Computed values

PbSi2CGe2 (space group P3m1, No. 156), under biaxial strain of +2% in the (11-20) plane by PBEsol -> cell volume per atom 20.9 Å^3/atom
IrLaP (space group I4_1md, No. 109) by optB88-vdW -> cell volume per atom 21.0 Å^3/atom